Computed values

| crystal | symmetry | method | density [g/cm³] | decomposition energy (negative if stable) [meV per atom] | atomization energy per atom [eV per atom] | DOS(E_F) [per eV per atom] |
|---|---|---|---|---|---|---|
| Mg₃In₂N | P3̄m1, no. 164 | r2SCAN | 4.66 | 28 | 2.88 | 0.18 |
| MgPdSn | P4/nmm | r2SCAN | 6.78 | 65 | 3.51 | 0.44 |